[HSE06-D3(BJ) on r²SCAN+rVV10 geometries] one Cl atom on unsupported monolayer graphene containing a six-atom ring vacancy with substitutional N at its 6 edge sites (remark: barely checked against measurements): energy relative to an adatom on the pristine sheet (at its deepest site) = 0.24 eV
[RPBE on r²SCAN+rVV10 geometries] lone manganese atom on a free-standing one-layer 1T-SnS2 membrane with one missing S atom in the top face (remark: the same calculation in r2SCAN+rVV10 missed its lab check; a lower state that displaces an atom of the sheet isn't counted): energy relative to an adatom on the pristine sheet (at its deepest site) = -1.10 eV